DFT results

crystal; symmetry; method; remark; ΔHf [eV atom⁻¹]
CoCuO₄; Cmmm; revPBE; doubtful: it includes the strain energy of another functional's geometry; -0.33
ordered Sn₀.₅Ge₀.₅O₂; Pmn2₁; PBEsol+D3(BJ); doubtful: it includes the strain energy of another functional's geometry; -1.64
LiNbS₃; R-3; PBEsol; -; -1.04
Ru₂GaP; P2₁; PBE; doubtful: it includes the strain energy of another functional's geometry; -0.41